Simulation summary

crystal & symmetry & theory & result & expt. \\
\hline
orthorhombic Cs$_{2}$TeS$_{2}$ & Cmc2$_{1}$, no. 36 & r²SCAN+rVV10 & hydrostatic piezoelectric strain constant 14.9 pC/N; minimum principal piezoelectric strain coefficient for a field along the polar axis -3.9 pC/N; maximum shear piezoelectric coefficient 22.7 pC/N; max. thickness-shear k² 6.2 % & - \\
tetragonal NaN$_{3}$ & I4/mcm, no. 140 & r²SCAN, of the electrons alone, at long wavelengths & optical index n 1.617; double refraction 0.282 & NaN3 (R-3m): refractive index = 1.52 (along c), size of the birefringence = 0.36 (at 589 nm) \\
Li2Hg2GeTe5 & C2 & r2SCAN & high-frequency dielectric constant ε$_{∞}$ (r2SCAN) 8.75 & - \\
tetragonal YCo$_{2}$B$_{2}$C & I4/mmm, no. 139 & PBEsol & logarithmic average phonon frequency ω$_{log}$ 28.5 meV; product λ⟨ω²⟩ of EPC constant and mean square phonon frequency 460 meV² & - \\